First-principles data

V5Si (space group Cmmm)
functional: HSE12s
density of states within about 0.2 eV of the Fermi energy: 0.523 states/eV per atom

IrRh2, (001) film, about 11 Å thick, with Cu for the outermost Ir
functional: PBEsol
density of states within about 0.2 eV of the Fermi energy: 1.367 states/eV per atom

InPd2Zr, slab cut parallel to the (110) plane, about 7 Å thick
functional: HSE06
density of states within about 0.2 eV of the Fermi energy: 0.411 states/eV per atom

Au5Ti3 (space group P4/mmm), (110) facet, 7.2 Å film
functional: PBEsol
density of states within about 0.2 eV of the Fermi energy: 0.951 states/eV per atom
DOS spin polarization near E_F: 12.06 %
maximum atom-resolved spin moment: 0.686 μB

La2O2Sb (space group I4/mmm)
functional: HSE12s+SOC
density of states within about 0.2 eV of the Fermi energy: 0.154 states/eV per atom

NiPd2 (space group I4/mmm), (001) facet, 10.9 Å film
functional: r2SCAN
density of states within about 0.2 eV of the Fermi energy: 1.031 states/eV per atom
DOS spin polarization near E_F: -70.60 %
maximum atom-resolved spin moment: 1.035 μB

YNiAl3 (space group Pnma), (010) surface, 6.0 Å film
functional: LDA
density of states within about 0.2 eV of the Fermi energy: 0.708 states/eV per atom

CaTaGe (space group P4/nmm)
functional: LDA
density of states within about 0.2 eV of the Fermi energy: 0.513 states/eV per atom

Al3Ti2Zn, slab cut parallel to the (100) plane, about 8 Å thick (on the ordered crystal's own axes), with Sn for the outermost Al
functional: vdW-DF-cx
density of states within about 0.2 eV of the Fermi energy: 0.617 states/eV per atom

TiCrC (space group R3m), (11-20) surface, 10.3 Å film
functional: HSE06
density of states within about 0.2 eV of the Fermi energy: 0.526 states/eV per atom

ordered W0.5Mo0.5SiC2 (space group P3m1), (11-20) facet, 6.2 Å film
functional: PBEsol
density of states within about 0.2 eV of the Fermi energy: 0.327 states/eV per atom

InPSr (space group Pnma), (100) facet, 14.8 Å film
functional: r2SCAN
density of states within about 0.2 eV of the Fermi energy: 0.393 states/eV per atom

CaIn2Pt4Y (space group P-6m2), (11-20) facet, 11.3 Å film
functional: BEEF-vdW
remark: doubtful
density of states within about 0.2 eV of the Fermi energy: 0.395 states/eV per atom

CeRu2P2 (space group I4/mmm), (100) surface, 4.0 Å film
functional: r²SCAN+SOC
density of states within about 0.2 eV of the Fermi energy: 0.997 states/eV per atom

BiCuSnTe3 (space group P2_1/m), (100) facet, 9.0 Å film
functional: BEEF-vdW
density of states within about 0.2 eV of the Fermi energy: 0.217 states/eV per atom

In7Pd2Sc (space group I4/mmm), (100) facet, 9.0 Å film
functional: HSE06
remark: doubtful
density of states within about 0.2 eV of the Fermi energy: 0.482 states/eV per atom